DFT results

Crystal & Case & Functional & Remark & Result \\
\hline
gaseous FeCl & name: iron monochloride & ωB97M-V//ωB97X-D3(BJ) & a ground state's spin is unsure & Fe 4s share of the orbital emptied by vertical ionization 73 %; Cl 3p share of the orbital emptied by vertical ionization 12 %; share of the orbital emptied by vertical ionization that lies outside the free atoms' occupied shells 12 %; root-mean-square radius of the orbital emptied by vertical ionization 1.8 Å \\
gaseous Fe(CO) & name: carbonyliron & ωB97M-V//ωB97X-D3(BJ) & a ground state's spin is unsure & Fe 4s share of the orbital emptied by vertical ionization 72 %; C 2s share of the orbital emptied by vertical ionization 10 %; share of the orbital emptied by vertical ionization that lies outside the free atoms' occupied shells 15 %; root-mean-square radius of the orbital emptied by vertical ionization 1.7 Å \\